TlPbTeBr (space group No. 160), lattice fixed to that of TlPbTeCl
functional: HSE06
calculated band gap E<sub>g</sub>: 1.25 eV